DFT results

We ran DFT-PBEsol on SnPt$_{6}$Si$_{2}$ in P$\bar{6}$2m and found that its formation enthalpy is -0.49 eV per atom.
We ran DFT (LDA) on Ge$_{3}$ZrHf$_{2}$O$_{9}$ in P4/mmm and found that its formation enthalpy is -2.45 eV per atom.
We ran DFT-PBEsol on NiAs-type SnPt (-1% [11$\bar{2}$0] uniaxial strain) and found that its density of states at the Fermi energy is 0.371 states/eV per atom, its avg. Fermi velocity v$_{F}$ is 9.844 10⁵ m/s, its strain energy per atom is 0.327 meV per atom and its axial stress under uniaxial loading (tensile positive) is -0.436 GPa.
When Zn$_{4}$GeSi$_{3}$N$_{8}$ in P$\bar{4}$ ((110) biaxial strain, ε = +0.8%) is calculated with DFT-r2SCAN, the mean atomic volume is 10.6 Å³ per atom.
When Li2AuGa in F-43m is calculated with DFT-PBE, the N(E) within ~0.2 eV of E$_{F}$ is 0.304 states/eV per atom and the avg. Fermi velocity v$_{F}$ is 10.15 10⁵ m/s.
We ran PET-OMat-S (machine-learned potential) on GaSc$_{3}$Y$_{3}$N$_{7}$ in R3m and found that its single-crystal elastic constant C44 is 87.34 GPa.
When Re$_{2}$W$_{2}$S$_{7}$Se in Pm is calculated with PBE+D3(BJ), the formation enthalpy is -0.63 eV per atom.
We ran rev-vdW-DF2 on Co$_{2}$OF$_{2}$ in C2/m and found that its formation enthalpy is -1.11 eV per atom.
We ran PET-MAD-S 1.6 (machine-learned potential) on CdCu4S5 in R3m and found that its mean atomic volume is 18.6 Å³ per atom.
When Al$_{3}$In$_{2}$Sc$_{3}$N$_{8}$ in Cm ((010) biaxial strain, ε = +2.25%) is calculated with SCAN, the harmonic average of the effective mass of holes over crystal directions is 0.521 m_e.
We ran PBE0 on SnPbS$_{2}$ in R$\bar{3}$m and found that its computed lowest direct band-gap energy E$_{dir}$ is 0.954 eV.
We ran DFT-PBEsol on a 2D sheet of ZnSnSSe (uniaxial strain ε$_{yy}$ = -1%, y in-plane and ⊥ shortest lattice vector) and found that its computed band gap is 0.16 eV.
We ran PET-MAD-S 1.6 (machine-learned potential) on SnC in P6$_{3}$mc (uniaxial strain ∥ [1$\bar{1}$00]: -2.4%, transverse dimensions constant) and found that its strain energy per atom is 7.751 meV per atom and its axial stress under uniaxial loading (tensile positive) is -6.546 GPa.
We ran PBE+D3 on Al4Se3S in P3m1 and found that its mean atomic volume is 24.4 Å³ per atom.
When SnCs$_{4}$S$_{4}$ in P$\bar{4}$3m ((001) biaxial strain, ε = +2.4%) is calculated with PET-OMat-S (machine-learned potential), the strain energy per atom is 2.317 meV per atom and the ⟨σ$_{∥}$⟩ (tension positive) is 0.347 GPa.
When ReMoSe$_{4}$ in P$\bar{6}$m2 is calculated with SCAN, the computed band gap is 0.00 eV.